Q: What does r2SCAN give for wurtzite AlN doped with 33.3% Gd on the cation sites ((0001) film at +2% biaxial strain, one quasi-random Al32Gd16N48 cell) (remark: not checked against measurements)?
A: The a-axis length is 3.423 Å and the c lattice parameter is 5.146 Å.

Task: estimate the PBEsol result for a (001) superlattice of anatase TiO2 and HfO2 (1 and 1 cation planes in turn, stress-free, space group C2, the ideal anatase cell's axes a ≤ b) (remark: not checked against measurements).
Answer: unit-cell dimension a 3.903 Å, b 3.903 Å, unit cell parameter c 10.003 Å, formula unit volume V$_{fu}$ 38.09 Å^3 and maximum deviation of the cell angles from 90° 0.4 deg

Q: What does r2SCAN+rVV10 give for wurtzite GaN with Lu on 25% of the cation sites (stress-free, one quasi-random Ga36Lu12N48 cell) (remark: not checked against measurements)?
A: The a-axis length is 3.312 Å and the c lattice parameter is 5.242 Å.

Task: estimate the r2SCAN result for boron-doped AlN, rocksalt phase, doping level 4.17% of cation sites (stress-free, one quasi-random Al46B2N48 cell) (remark: not checked against measurements).
Answer: a-axis length 4.043 Å

Q: What does HSE06 give for wurtzite GaN with Mg on 12.5% of the cation sites and Zr on 12.5% of the cation sites (stress-free, one quasi-random Ga36Mg6Zr6N48 cell) (remark: not checked against measurements)?
A: The a-axis length is 3.269 Å and the c lattice parameter is 5.199 Å.

Q: What does PBEsol give for polar orthorhombic (space group No. 29) HfO$_2$ with La on 6.25% of cation sites, compensating V_O on 1.56% and uncompensated V_O on 3.12% of O sites (stress-free, one quasi-random Hf30La2O61 cell) (remark: not checked against measurements)?
A: The a-axis length is 5.247 Å, the lattice parameter b is 5.032 Å and the c lattice parameter is 5.074 Å.

Q: What does PBEsol give for perovskite CaTiO3 ((110) film at 0% biaxial strain, space group P-1, pseudocubic axes a ≤ b) (remark: not checked against measurements)?
A: The unit-cell dimension a is 3.796 Å, the b is 3.809 Å, the unit cell parameter c is 3.804 Å, the formula unit volume V$_{fu}$ is 55.00 Å^3, the mean octahedron–anion–octahedron bond angle is 153.9 deg and the maximum deviation of the cell angles from 90° is 0.5 deg.

Task: estimate the PBEsol result for h-BN-like GaN with 16.7% Lu substitution on the cation sublattice, layers constrained to be planar (clamped to the wurtzite phase's (0001) plane at -1% biaxial strain, one quasi-random Ga40Lu8N48 cell) (remark: not checked against measurements).
Answer: a-axis length 3.236 Å and c lattice parameter 5.216 Å

Task: estimate the PBEsol result for Mg-substituted ZnO in the zinc blende structure, with a Mg cation site fraction of 41.7% (stress-free, one quasi-random Zn28Mg20O48 cell) (remark: not checked against measurements).
Answer: a-axis length 4.555 Å

Task: estimate the r2SCAN result for Y$_2$Zn$_{17}$ (space group R$\bar{3}$m, no. 166).
Answer: a-axis length of the hexagonal cell 8.857 Å and c (hexagonal axes) 12.954 Å

Task: estimate the r2SCAN+rVV10 result for polar orthorhombic (Pca21) ZrO2 with La on 3.12% of the cation sites and Nb on 3.12% of the cation sites (stress-free, one quasi-random Zr30LaNbO64 cell) (remark: not checked against measurements).
Answer: a-axis length 5.284 Å, lattice parameter b 5.078 Å and c lattice parameter 5.099 Å

Task: estimate the RPBE result for In (space group I4/mmm).
Answer: unit cell dimension a 3.4027 Å and unit-cell parameter c 4.9726 Å
When it is measured, a = 3.25, c = 4.95 Å (tetragonal, 298 K).